Simulation summary

According to HSE, CaO6Br2 [C2/c] has a calculated smallest direct gap of 5.616 eV.

At the PET-OMat-S (machine-learned potential) level, intermetallic Ru4CoPtAl6 [P4/mmm] (ε_biax = -1% in the (001) plane) shows an energy relative to the unstrained cell of 2.562 meV/atom and a mean in-plane stress, positive in tension of -3.063 GPa.

According to TM, intermetallic IrPtCu2Al2 [Fmm2] (remark: doubtful: it includes the strain energy of another functional's geometry) has an energy of formation of -0.1 eV/atom.

At the GGA-PBEsol level, Ba2MnWO6 (barium manganese tungsten oxide) [I4/mmm] (remark: not the ground state) shows an elastic Debye temperature of 366.4 K.

At the RPA@r2SCAN level, TaO [I-4m2] shows an energy of formation of -1.4 eV/atom.

At the r2SCAN+D3(BJ) level, C6F6 [P21/c] shows a mean distance from the F site to its first shell of neighbours of 1.329 Å.

According to HSE, intermetallic RePd5 [Cmmm] (ε_biax = -1.2% in the (001) plane) has a volume of 14 Å³/atom.

According to r²SCAN, Nb8Co4SnSb3 [Cm] (on the lattice of Hf8Co4SnSb3) has a net moment of 0.5 μB/atom.